LaTaN$_{2}$O [Pmc2$_{1}$]
functional: MACE-MPA-0 (machine-learned potential)
G$_{VRH}$: 96.46 GPa
E$_{VRH}$: 243.5 GPa
Poisson's ratio (Voigt–Reuss–Hill average): 0.262
aggregate compressional wave velocity V$_{P}$: 5.797 km s⁻¹
polycrystalline shear wave velocity: 3.291 km s⁻¹
Debye temperature from elastic constants: 456.7 K

CrMo2Pt6Zn3 [Cmmm]
functional: SevenNet-l3i5 (machine-learned potential)
remark: not the ground state
G$_{VRH}$: 42.15 GPa
E$_{VRH}$: 116.3 GPa
Poisson's ratio (Voigt–Reuss–Hill average): 0.380
aggregate compressional wave velocity V$_{P}$: 3.826 km s⁻¹
polycrystalline shear wave velocity: 1.681 km s⁻¹
Debye temperature from elastic constants: 229.4 K

InGa$_{3}$PBi$_{3}$ [Pmm2]
functional: PET-OMat-S (machine-learned potential)
G$_{VRH}$: 17.61 GPa
E$_{VRH}$: 45.71 GPa
Poisson's ratio (Voigt–Reuss–Hill average): 0.298
aggregate compressional wave velocity V$_{P}$: 3.083 km s⁻¹
polycrystalline shear wave velocity: 1.653 km s⁻¹
Debye temperature from elastic constants: 173.8 K

Al$_{3}$PAs$_{2}$ [I$\bar{4}$m2]
functional: PET-OMat-S (machine-learned potential)
G$_{VRH}$: 41.61 GPa
E$_{VRH}$: 104.7 GPa
c$_{11}$: 136.2 GPa
c$_{12}$: 27.58 GPa
c$_{13}$: 52.66 GPa
c$_{33}$: 109.6 GPa

Cs2KRbPt2C4 [Cm]
functional: GGA-PBEsol
G$_{VRH}$: 16.30 GPa
E$_{VRH}$: 42.92 GPa
CsRbPtC$_{2}$–CsKPtC$_{2}$ mixing energy (P3m1 endmembers as reference): -0.116 meV/atom
Poisson's ratio (Voigt–Reuss–Hill average): 0.317
aggregate compressional wave velocity V$_{P}$: 3.425 km s⁻¹
polycrystalline shear wave velocity: 1.773 km s⁻¹

SiSe$_{2}$ [I$\bar{4}$2d]
functional: PET-OMAD-S (machine-learned potential)
G$_{VRH}$: 15.01 GPa
E$_{VRH}$: 36.30 GPa
c$_{11}$: 40.26 GPa
c$_{12}$: -2.00 GPa
c$_{13}$: 22.19 GPa
c$_{33}$: 42.19 GPa

LaYCu2O4 [P-3m1]
functional: SevenNet-l3i5+D3(BJ) (machine-learned potential)
G$_{VRH}$: 23.99 GPa
E$_{VRH}$: 67.07 GPa
c$_{11}$: 145.4 GPa
c$_{12}$: 65.40 GPa
c$_{13}$: 90.09 GPa
c$_{33}$: 257.2 GPa

MnHgS2 [P3m1]
functional: SevenNet-0 (machine-learned potential)
G$_{VRH}$: 13.03 GPa
E$_{VRH}$: 35.98 GPa
c$_{11}$: 67.80 GPa
c$_{12}$: 43.90 GPa
c$_{13}$: 37.08 GPa
c$_{33}$: 78.72 GPa